Computed values

WCo2Al in P4/mmm
functional: GGA-PBE
formation energy: -0.14 eV per atom